DFT results

[PBE] SnGe₃C₄ (space group C2/m): density = 5.824 g/cm³, mean distance to the nearest neighbour = 1.810 Å, lattice constant a = 11.55 Å, lattice constant b = 6.676 Å, lattice constant c = 6.864 Å, β of the conventional cell = 124.0 °
[PBEsol] MgHgO₂ (space group Pmn2₁): density = 7.482 g/cm³, mean distance to the nearest neighbour = 2.032 Å, lattice constant a = 3.388 Å, lattice constant b = 6.277 Å, lattice constant c = 5.362 Å, mean distance from the Hg site to its 4 nearest neighbours = 2.270 Å
[PBEsol] Mg₆S₄SeTe (space group P3m1): density = 2.692 g/cm³, mean distance to the nearest neighbour = 2.481 Å, lattice constant a = 4.116 Å, lattice constant c = 20.20 Å, mean distance from the Mg site to its 4 nearest neighbours = 2.527 Å
[PBE+D3(BJ)] W₂Zr₂S₃Se₅ (space group P3m1): density = 6.864 g/cm³, mean distance to the nearest neighbour = 2.549 Å, lattice constant a = 3.413 Å, lattice constant c = 24.96 Å, mean distance from the Zr site to its 6 nearest neighbours = 2.594 Å